## Mg6AgGa2 (P-62m), on the lattice of Mg6CuGa2
PBEsol results
density of states within about 0.2 eV of the Fermi energy: 0.357 states/eV per atom

## monoclinic Hf1 Pt3 Si4 (Pm, monoclinic)
LDA results
density of states within about 0.2 eV of the Fermi energy: 0.345 states/eV per atom

## In (Im-3m)
LDA results
density of states within about 0.2 eV of the Fermi energy: 0.447 states/eV per atom
mean carrier speed at the Fermi energy: 15.40 10⁵ m/s

## tetragonal Au1 P2 U1 (I4/mmm, tetragonal)
PBEsol results
density of states within about 0.2 eV of the Fermi energy: 1.409 states/eV per atom
electron spin polarization in an energy window around E_F: 11.21 %

## orthorhombic Al2 Ni3 Y1 (Cmmm, orthorhombic)
r2SCAN results
density of states within about 0.2 eV of the Fermi energy: 0.710 states/eV per atom

## rhombohedral ordered Sn0.5Si0.5C (R3m, rhombohedral)
rev-vdW-DF2 results
density of states within about 0.2 eV of the Fermi energy: 0.239 states/eV per atom

## orthorhombic Hf1 Pd4 Sc1 Si2 (Amm2, orthorhombic)
r²SCAN+rVV10 results
density of states within about 0.2 eV of the Fermi energy: 0.414 states/eV per atom

## cubic Ni1 V7 (Im-3m, cubic)
WC results
density of states within about 0.2 eV of the Fermi energy: 1.241 states/eV per atom

## tetragonal Fe1 Ru2 V5 (I4/mmm, tetragonal)
r2SCAN results
density of states within about 0.2 eV of the Fermi energy: 0.728 states/eV per atom

## cubic F6 K1 Re1 (Fm-3m, cubic)
HLE17 results
remark: doubtful: the average over energy may be far from the value at the Fermi level itself, and can even change the other way
density of states within about 0.2 eV of the Fermi energy: 1.039 states/eV per atom

## TiPt2SSe5 (P3m1), +3% biaxial strain in the (0001) plane
GFN1-xTB (tight binding) results
remark: doubtful: it relaxed to a cell whose proportions differ from the given one's by over 8%
density of states within about 0.2 eV of the Fermi energy: 1.239 states/eV per atom
E(ε) − E(0): 10.31 meV atom⁻¹
avg. in-plane stress (+ = tension): 2.952 GPa

## rhombohedral Au2 Pb5 (R-3m, rhombohedral), at 0.5 GPa
r2SCAN results
density of states within about 0.2 eV of the Fermi energy: 0.512 states/eV per atom